Zr2MoSi2 (P4/mbm, tetragonal), Si-site In, 1 in 12 | DFT (r2SCAN) | ΔE_sub 2.39 eV
K4Ag3AuC8 (Fmmm) | hybrid DFT (HSE06) | conduction-band effective mass 0.46 m₀
L12 Fe3Pt (Pm-3m, cubic), Fe-site Ta, 1 in 24 | DFT-PBEsol | lattice parameter a 3.683 angstrom | ⟨d⟩ from the doped site to its 12 NNs 2.659 angstrom | change in average atomic volume 0.799 %
TiP-type MoC, Mo-site Ti (site 1 of 2), 1 in 16 | DFT-PBEsol | DOS within ~0.4 eV of EF 0.495 states/eV per atom
R-Nb2O5, (010) surface, 9.6 Å film | DFT-PBEsol | calculated energy band gap 2.03 eV [experiment: bulk Nb2O5 (phase not stated): band gap = 3.49 eV (approximate)]
MgCd4Hg3S8 (P3m1, trigonal), neutral Cd vacancy defect (site 2 of 4), 48-atom cell, from the pure elements | DFT-PBEsol (remark: doubtful) | ΔEf 3.82 eV
TiAl (R-3m, rhombohedral), (10-11) surface, 10.0 Å film | r2SCAN+D3(BJ)-ATM | WF 4.21 eV
Hf3VTe8 (R-3m, rhombohedral), 2D sheet, 2 layers | r2SCAN+D3(BJ) (remark: doubtful) | energy of cleavage 0.03 J/m²